| crystal | functional | remark | transition-state energy relative to the separately adsorbed reactants [eV] |
|---|---|---|---|
| reaction of adsorbed Cp with adsorbed atomic O to form adsorbed cyclo[CCHCHCHCH] and adsorbed OH on Rh(111) | r2SCAN+rVV10//rev-vdW-DF2 | the same calculation in rev-vdW-DF2 missed its lab check; the slab's lower magnetic state isn't used | 1.82 |
| CH$_3$C(O)$_2$CHC(CH$_3$)O* + O* -> CH$_3$C(O)$_2$CHC(CH$_2$)O* + OH* on Mo (111) | r2SCAN+rVV10//rev-vdW-DF2 | the same calculation in rev-vdW-DF2 missed its lab check | 0.59 |